First-principles data

[r2SCAN] Ni12Sn3Bi (space group P4/mmm), Zn substituting for Ni (site 3 of 5), 2.08% Zn: unit cell dimension a = 3.728 angstrom, cell parameter along the c axis = 14.79 angstrom, average distance from the dopant site to its 12 nearest neighbors = 2.632 angstrom, ΔV_atom/V_atom = 0.496 %
[LDA] L21 FeCo2Ga: density of states N(E) averaged over approximately EF ± 0.2 eV = 0.313 states/eV per atom, Fermi velocity averaged over the Fermi surface = 5.617 10⁵ m/s, electron spin polarization in an energy window around EF = 37.28 %, largest single-site spin moment (m_max) = 2.858 Bohr magnetons
[HSE06] Ca6Zn5Sn(100) surface (space group Immm), 7.7 Å film: calculated band gap = 0.00 eV
[r²SCAN+rVV10+SOC] SrHfP2 (space group R3m), neutral Li at an interstitial site, 28-atom cell, from the pure elements (remark: doubtful: it includes the strain energy of another functional's geometry): E_f = -0.49 eV
[HSE06+D3(BJ)] 1T-vanadium diselenide (space group P-3m1), Se-site Sn, 1 in 18 (remark: doubtful): total spin moment ms of the cell = 4.851 Bohr magnetons, largest single-site spin moment (m_max) = 1.696 Bohr magnetons
[MACE-MPA-0 (machine-learned potential)] RuSn3Pb5 (space group Amm2): E_form = 0.08 eV atom⁻¹
[TPSS] Fr2ScAgCl6 (space group Fm-3m) (remark: doubtful): effective mass of electrons = 1.09 m₀
[r2SCAN] FeCo7Pd4 (space group P3m1), Co-site Zn (site 1 of 7), 3.57% Zn: density of states N(E) averaged over approximately EF ± 0.4 eV = 0.750 states/eV per atom, electron spin polarization in an energy window around EF = -59.99 %, total spin moment ms of the cell = 66.18 Bohr magnetons, largest single-site spin moment (m_max) = 2.902 Bohr magnetons
[PBEsol] Ga3Al2N3P2(11-20) surface (space group R3m), 6.8 Å film: E_vac − E_CBM = 4.17 eV
[vdW-DF3-opt2] In3SnBi (space group P2_1/m): calculated band gap = 0.00 eV
[PBEsol] In6P5As (space group P-4m2), P-site Se (site 3 of 3), 1 in 10: calculated largest energy gap near the Fermi level = 0.224 eV, calculated energy separation between the highest filled and lowest empty states = 0.000 eV
[r2SCAN] TaPd (space group P4/nmm), Ta-site Al, 1 in 16: substitutional energy = -0.80 eV
[mTASK] WMoSTe3 (space group P2_1/m), freestanding sheet, 2 layers: valence band maximum below the vacuum level = 4.20 eV
[PBEsol] Fe3Pt(0001) surface (space group P6_3/mmc), 6.4 Å film: density of states N(E) averaged over approximately EF ± 0.2 eV = 1.192 states/eV per atom, electron spin polarization in an energy window around EF = -59.90 %, largest single-site spin moment (m_max) = 2.838 Bohr magnetons
[optB88-vdW] Hf4NbCN4 (space group Cm), neutral Nb-on-Hf antisite (site 4 of 4), 30-atom cell: density of states N(E) averaged over approximately EF ± 0.4 eV = 0.308 states/eV per atom
[HSE06] ScGe3 (space group Cmcm), neutral Ge vacancy (site 3 of 3), 32-atom cell: density of states N(E) averaged over approximately EF ± 0.4 eV = 0.303 states/eV per atom
[PBEsol] La4Pt3Cu (space group Pmm2): density of states N(E) averaged over approximately EF ± 0.4 eV = 0.794 states/eV per atom
[r2SCAN] Pt3Ni5 (space group C2/m), Au substituting for Ni (next to 9 Ni and 3 Pt), 1 in 15: density of states N(E) averaged over approximately EF ± 0.4 eV = 0.856 states/eV per atom, electron spin polarization in an energy window around EF = -55.43 %, total spin moment ms of the cell = 14.58 Bohr magnetons, largest single-site spin moment (m_max) = 1.005 Bohr magnetons
[r²SCAN+SOC] Ag3Al(100) surface (space group C2/m), 10.0 Å film: density of states N(E) averaged over approximately EF ± 0.2 eV = 0.282 states/eV per atom
[PET-MAD-S 1.6+D3(BJ) (machine-learned potential)] TiSnO4 (space group I4_1md): excess enthalpy over a mechanical mixture of P42/mnm SnO2 and P42/mnm TiO2 = 38.21 meV/atom
[HSE06] WMn2Ga(110) surface (space group P4/mmm), 4.2 Å film: density of states N(E) averaged over approximately EF ± 0.2 eV = 0.348 states/eV per atom, electron spin polarization in an energy window around EF = -27.26 %, largest single-site spin moment (m_max) = 3.559 Bohr magnetons
[HSE06] ScZnIn2, film with its surfaces parallel to the (001) planes, about 7 Å thick ({0001} on the underlying hexagonal axes): work function Φ = 3.90 eV
[PBEsol] Cd5Zn2S4Se3 (space group R3m), neutral Cd vacancy defect (site 5 of 5), 42-atom cell: calculated largest energy gap near the Fermi level = 0.419 eV, calculated energy separation between the highest filled and lowest empty states = 0.000 eV
[TASK] Sr2SbBr (space group R-3m), neutral Br vacancy defect, 28-atom cell (remark: doubtful): total spin moment ms of the cell = 0.998 Bohr magnetons
[AM05] Ru2NiB2 (space group P4/mbm), Cu substituting for Ru, 1 in 16: density of states N(E) averaged over approximately EF ± 0.4 eV = 0.637 states/eV per atom
[PBEsol] Cr3Si-type Nb3Si, Nb-site Pt, 1 in 24: substitutional energy = -1.24 eV
[LDA] Sc3Ga4Ge2(10-10) surface (space group P-62m), 17.8 Å film (remark: doubtful: it includes the strain energy of another functional's geometry): γ_surf = 1.20 J/m²
[HSE06] MoCoP(100) surface (space group Pnma), 11.5 Å film: calculated band gap = 0.00 eV
[SevenNet-l3i5 (machine-learned potential)] Mg5In (space group C2), Mg-site Au (site 5 of 5), 1 in 50: substitutional energy = -0.99 eV
[r2SCAN] Pb3Sn3S2Se4(10-10) surface (space group P-3m1), 10.9 Å film: γ_surf = 0.32 J/m²
[MACE-MPA-0 (machine-learned potential)] Sn4Ge9Si3 (space group P1), neutral Si vacancy (next to 3 Ge and 1 Sn), 32-atom cell, from the pure elements: E_f = 0.90 eV
[r²SCAN+SOC] δ-Al3Ni2, Al-site Pb (11-fold site), 1 in 18: substitutional energy = 1.84 eV